{"formula": "A15 V3Si", "xc": "rSCAN", "density of states within about 0.2 eV of the Fermi energy [states/eV per atom]": 1.452}
{"formula": "Pb2CdS2Se", "sg": "No. 44", "case": "+2.25% shear strain between [001] and [100]", "xc": "optB86b-vdW", "hole effective mass (harmonic mean over directions) [m₀]": 0.238}
{"formula": "C12H4I4Se2S4", "sg": "No. 2", "case": "at 4 GPa", "xc": "HSE", "calculated electronic band gap [eV]": 0.21}
{"formula": "Al4Se4BrClI2", "sg": "No. 1", "case": "on the lattice of Al4Te4BrClI2", "xc": "HSE06+D3", "calculated min. direct gap [eV]": 2.781}